- (2×2) phase of fcc-site O on Ir(111) at 1/4 ML coverage, surface Ir atom (bonded to 9 Ir, and to Nb of the adsorbate; 1.3 Å below the adsorbate-free surface's top heavy atom) beside reacted NbCl5 (split into Cl4Nb (on Ir and O) and Cl (on Ir)), surface concentration Γ = 0.98 nm⁻²: PBEsol ΔSCF on r2SCAN+rVV10 geometries (remark: its lab check passed, but had no case like this; other products may be lower) EB(Ir 4f7/2) (EF = 0, calibrated to one experimental line) 60.49 eV, ΔEB(Ir 4f7/2) relative to the substrate line -0.31 eV